First-principles data

Task: estimate the PBEsol result for CoAg2Cu (P4/mmm).
Answer: formation energy 0.30 eV atom⁻¹

Task: estimate the PET-MAD-S 1.6 (machine-learned potential) result for La2Au6Al (P-3m1).
Answer: formation energy -0.71 eV atom⁻¹

Task: estimate the r²SCAN+SOC result for ordered LiCNSe0.5S0.5 (P1) (P1 ordering, 56% unlike pairs) (remark: doubtful: it includes the strain energy of another functional's geometry).
Answer: formation energy -0.39 eV atom⁻¹

Task: estimate the r²SCAN result for Hf3B2 (P4/mbm).
Answer: formation energy -0.48 eV atom⁻¹

Q: What does PBEsol give for lanthanum yttrium oxide (P3m1)?
A: The formation energy is -3.56 eV atom⁻¹.

Task: estimate the TM result for BaNi3 (R-3m) (remark: doubtful: it includes the strain energy of another functional's geometry).
Answer: formation energy 0.10 eV atom⁻¹

Q: What does MACE-MPA-0 (machine-learned potential) give for CaPdSi (P2_1/c)?
A: The formation energy is -0.80 eV atom⁻¹.

Q: What does SCAN+rVV10 give for GaBiSe4 (Cmmm) (remark: doubtful: it relaxed to a cell whose proportions differ from the given one's by over 8%)?
A: The formation energy is 0.03 eV atom⁻¹.